When a Cl atom (bonded to Nb, and to 2 Ru of the surface) of intact adsorbed NbCl5 on Ru(0001), with a quarter layer of O in hcp hollows (2×2) (coverage 0.99 per nm²) is calculated with r2SCAN+rVV10, the bond length Cl-Nb is 2.66 Å, the bond length Cl-Ru (to the surface) is 2.47 Å and the height above the adsorbate-free surface's top heavy atom is 1.0 Å.